Computed values

Compound  Symmetry  System  Method  Remark  Result
Co-Pd-Ni compound CoPdNi  -  film with its surfaces parallel to the (11-20) planes, about 8 Å thick, with Fe for the outermost Pd  DFT-PBEsol  -  WF 4.3 eV
Mg3P2 (trimagnesium diphosphide)  P-3m1  (11-20) facet, 6.2 Å film  DFT-PBEsol  -  electron affinity χ 4.0 eV
CdMnO2 (cadmium manganese oxide)  Cm  -  PET-OMat-S (machine-learned potential)  -  Voigt–Reuss–Hill shear modulus 22.54 GPa; E_VRH 62.78 GPa; highest Gamma-point phonon wavenumber of the calculated cell 470.2 cm^-1; Poisson's ratio (Voigt–Reuss–Hill average) 0.393; polycrystalline longitudinal sound velocity 4.897 km s⁻¹; isotropic aggregate V_S 2.060 km s⁻¹
Bi2Sb2Se3STe2  Pm  -  PBE+D3  doubtful  directional harmonic mean hole mass ⟨1/m_h*⟩⁻¹ 0.167 m₀
Cd2SeTe  P3m1  (11-20) facet, 6.8 Å film  PBE+D3  -  valence band maximum below the vacuum level 5.6 eV
CoNi2Al3  Cmmm  neutral Ni vacancy, 24-atom cell, from the pure elements  DFT-PBE  -  formation energy E_f 1.0 eV
Li2PNO6  R32  -  MACE-MPA-0 (machine-learned potential)  -  elastic stiffness coefficient c44 3.78 GPa
InGaSe2 (indium gallium selenide)  Cm  -  PBE+D3(BJ)  -  enthalpy of formation -0.5 eV per atom
Hf2ZrSe6 (hafnium zirconium selenide)  C2/m  neutral Zr on the Hf site (Zr_Hf), 27-atom cell, from the pure elements  PBE+D3(BJ)  -  formation energy E_f 0.0 eV
AlVSe2Te2  Pm  ultrathin sheet, 1 layer  DFT (LDA)  -  density of states within about 0.2 eV of the Fermi energy 0.505 states/eV per atom; maximum atom-resolved spin moment 0.627 Bohr magnetons
LaCu2InO4 (lanthanum copper indium oxide)  C2/m  -  SevenNet-l3i5 (machine-learned potential)  -  V/N 16 A^3/atom
Al2InGa3P6 (aluminum indium gallium phosphide)  Cm  -  PET-MAD-S 1.6 (machine-learned potential)  -  enthalpy of formation -0.6 eV per atom
BaCa2F6 (barium calcium fluoride)  P-3m1  (10-10) facet, 7.0 Å film  HSE06@PBE  -  computed E_g^dir 7.953 eV
Ag-Cu-Sn compound Ag2CuSn  P2_1/m  (010) facet, 6.8 Å film  PET-MAD-S 1.6 (machine-learned potential)  -  γ_surf 0.8 J m⁻²
CuPt-ordered InGaSb2  R3m  (11-20) surface, 8.9 Å film  DFT-PBEsol  -  γ_surf 0.5 J m⁻²
YScAlN3 (yttrium scandium aluminum nitride)  P3m1  (11-20) facet, 6.4 Å film  DFT-r2SCAN  -  valence band maximum below the vacuum level 3.4 eV